Calculated properties

[B3LYP-D4/C-PCM with 12 explicit outer waters] uncharged aqueous species [Mg(OH)₂(H₂O)₄], octahedral coordination, spin singlet: mean magnesium–oxygen distance for coordinated OH⁻ = 2.030 Å, mean bond length ⟨Mg–Ow⟩ = 2.167 Å, avg. no. of H-bonds donated to outer H₂O = 9, ⟨nHB⟩ accepted from outer-shell waters = 6.5